Calculated properties

[r²SCAN] monoclinic hafnium oxide, Sc–N defect pair (Sc_Hf–N_O), global-minimum configuration found for each charge state (remark: the spin is unsure; not checked against measurements): lowest principal value of the elastic dipole tensor for q = +2, EF = E_VBM (positive = expansive) = -3.6 eV, intermediate principal value of the elastic dipole tensor (positive = expansive) for charge state +2, Fermi level at the VBM = 1.5 eV, P_max(q = +2, EF = E_VBM), largest eigenvalue of the elastic dipole tensor (positive = expansion) = 9.9 eV
[HSE] α-quartz silica in P3_221, no. 154, S–Al defect pair (S_O–Al_Si), global-minimum configuration found for each charge state (remark: the supercell may bias an open shell's anisotropy; not checked against measurements): P_min (q = 0), lowest principal value of the elastic dipole tensor Pij (P > 0 for expansion) = 1.3 eV, second-largest principal component of the elastic dipole tensor for charge state 0 (positive if the defect expands the lattice) = 4.1 eV, largest eigenvalue of the defect force-dipole tensor at charge 0 (positive when the defect expands the lattice) = 8.3 eV
[HSEsol] corundum (alumina), H–Zn defect pair (H_i–Zn_Al), global-minimum configuration found for each charge state (remark: not checked against measurements): P_min (q = 0), lowest principal value of the elastic dipole tensor Pij (P > 0 for expansion) = 6.7 eV, second-largest principal component of the elastic dipole tensor for charge state 0 (positive if the defect expands the lattice) = 12.4 eV, largest eigenvalue of the defect force-dipole tensor at charge 0 (positive when the defect expands the lattice) = 15.5 eV
[r²SCAN] ordered Hf0.5Zr0.5O2 in Pc, no. 7, Ta–N defect pair (Ta_Hf–N_O), ordered alloy, ground-state structure in each charge state (remark: the supercell may bias an open shell's anisotropy; not checked against measurements): lowest principal value of the elastic dipole tensor for q = -1, EF = E_VBM (positive = expansive) = -2.2 eV, intermediate principal value of the elastic dipole tensor (positive = expansive) for charge state -1, Fermi level at the VBM = 3.5 eV, P_max(q = -1, EF = E_VBM), largest eigenvalue of the elastic dipole tensor (positive = expansion) = 4.9 eV
[r²SCAN] beta-silicon carbide, O–Al defect pair (O_C–Al_Si), global-minimum configuration found for each charge state (remark: not checked against measurements): lowest principal value of the elastic dipole tensor for q = +1, EF = E_VBM (positive = expansive) = 1.0 eV, intermediate principal value of the elastic dipole tensor (positive = expansive) for charge state +1, Fermi level at the VBM = 1.9 eV, P_max(q = +1, EF = E_VBM), largest eigenvalue of the elastic dipole tensor (positive = expansion) = 1.9 eV